Computed values

transition-state theory on r2SCAN+rVV10 run on densified non-crystalline SiO₂, one HF molecule, at one cell's bottleneck, in a ring of 9 Si and 9 O atoms, centred 1.9 Å from the nearest atom of the undisturbed glass, closest contact H to O 1.55 Å (remark: not checked against measurements; the glass is a bond-switching model; may hold only below about 10^4 Pa; a lower path may be missing; uncertain by an order of magnitude or more; a real film may be far more permeable) finished: log10 permeability coefficient (mol m⁻¹ s⁻¹ Pa⁻¹) for that cell at 25 °C, dilute gas = -25.3
transition-state theory on PBE0-D3(BJ) on r2SCAN+rVV10 geometries run on vitreous GeS₂, one CO2 molecule (remark: not checked against measurements; a learned potential made the glass; may hold only below about 10^5 Pa; uncertain by an order of magnitude or more; a real film may be far more permeable; in some cells the barrier is only a lower bound for its path) finished: lg P at 25 °C (permeability P in mol/(m·s·Pa), dilute permeant, median over 5 cells) = -20.4
transition-state theory on r2SCAN+rVV10 run on vitreous Hf₂Si₂O₅N₂, one N2 molecule, at one cell's bottleneck, in a ring of 4 Hf, 2 Si, 1 N and 5 O atoms, centred 1.08 Å from the nearest atom of the undisturbed glass, closest contact N to O 2.35 Å (remark: not checked against measurements; a learned potential made the glass; bonds of the glass change; for the intact gas, which may also react with the glass; the barrier is only a lower bound for its path; uncertain by an order of magnitude or more; a real film may be far more permeable) finished: log10 permeability coefficient (mol m⁻¹ s⁻¹ Pa⁻¹) for that cell at 25 °C, dilute gas = -79.5, log10 permeability coefficient (mol m⁻¹ s⁻¹ Pa⁻¹) for that cell at 200 °C, dilute gas = -55.9, log10 permeability coefficient (mol m⁻¹ s⁻¹ Pa⁻¹) for that cell at 400 °C, dilute gas = -43.9, log10 permeability coefficient (mol m⁻¹ s⁻¹ Pa⁻¹) for that cell at 900 °C, dilute gas = -31.7